Calculated properties

We ran r²SCAN on a (110)-oriented Mg4La2NiAu surface (Amm2) (9.7 Å thick layer) and found that its work function Φ is 3.43 eV.
When a (110) slab of Pd2Au8Ag (thickness t ≈ 8 Å (ordered-cell indices), Ni substitution at the outermost Au sites) is calculated with HSE06 (remark: doubtful), the work function Φ is 4.75 eV.
We ran v2-sregTM on a (11-20)-oriented YbPt2B surface (P6222) (6.2 Å thick layer) and found that its work function Φ is 4.03 eV.
We ran HSE06 on a (001) slab of AuBi (≈12 Å thick, Au → Ag substitution at the outermost Au sites) and found that its work function Φ is 4.43 eV.
When the (001) surface of FeRh2Al8 (Immm) (10.7 Å film) is calculated with PBEsol (remark: not the ground state), the work function Φ is 4.57 eV.
We ran mTASK on a (100) slab of MgSnP (film thickness ~9 Å, plane indexed on the ordered lattice) and found that its work function Φ is 3.02 eV.
We ran HSE06 on a (001)-oriented WRh2 surface (I41/amd) (11.5 Å thick layer) and found that its work function Φ is 4.99 eV.
We ran HISS on a (100)-oriented Co2AgCu surface (I4/mmm) (7.1 Å thick layer) and found that its work function Φ is 4.01 eV.